Calculated properties

When the reaction HfCl4 → HfCl3* + Cl* at a full inhibitor layer of butanoic acid (bound by nPrCOOH + OH* → C4H7O2* + H2O; 5.0 per nm²) on a-HfO$_{2}$ (6.7 OH/nm²) (1.19 nm² cell) is calculated with ωB97M-V//r²SCAN+rVV10 (remark: not checked against measurements; in the adsorbed product the ligand only bridges to the surface; one patch of a glass that a learned potential made; other bonds change too; the inhibitors move aside, over an unknown barrier), the ΔE$_{rxn}$ (separated reactants → adsorbed products) is -1.24 eV. We ran ωB97M-V//r²SCAN+rVV10 on the reaction O-H* + Hf(NMe2)4 → O-Hf(NMe2)3* + HNMe2 (Hf(NMe2)4 = tetrakis(dimethylamido)hafnium) at a full inhibitor layer of aniline (bound by aniline → C6H6N* + H*; 1.4 per nm²) on dried a-SiO$_{2}$ with strained, exposed Si sites and 1.4 free OH/nm² (1.45 nm² cell) (remark: not checked against measurements; one patch of a glass that a learned potential made; the slab has a lower form) and found that its ΔE$_{rxn}$ (separated reactants → adsorbed products) is -1.87 eV and its energy of the separated products relative to the separated reactants is -1.67 eV. When the reaction ZrCp(NMe2)3 → Zr(NMe2)3* + C5H5* (ZrCp(NMe2)3 = (cyclopentadienyl)tris(dimethylamido)zirconium) on bare TiN(100) (1.16 nm² cell) is calculated with rev-vdW-DF2//r²SCAN+rVV10 (remark: not checked against measurements), the ΔE$_{rxn}$ (separated reactants → adsorbed products) is -1.77 eV. We ran rev-vdW-DF2//r²SCAN+rVV10 on the reaction Ru(EtCp)2 → C14H17Ru* + H* (by C-H scission; Ru(EtCp)2 = bis(ethylcyclopentadienyl)ruthenium) at a full inhibitor layer of (tert-butyl)(dimethylamino)dimethylsilane (bound by SiMe2(tBu)(NMe2) → SiC8H20N* + ½ H2; 1.9 per nm²) on pristine Ru(0001) (1.57 nm² cell) (remark: not checked against measurements; the inhibitors move aside, over an unknown barrier) and found that its ΔE$_{rxn}$ (separated reactants → adsorbed products) is 0.80 eV. When the reaction [C6H5S]* + HfCl4 → Cl* + [C6H5S]HfCl3* at a full inhibitor layer of benzenethiol (bound by PhSH → C6H5S* + ½ H2; 2.0 per nm²), less one molecule per cell, on pristine W(110) (1.48 nm² cell) is calculated with rev-vdW-DF2//r²SCAN+rVV10 (remark: not checked against measurements), the ΔE$_{rxn}$ (separated reactants → adsorbed products) is -2.11 eV.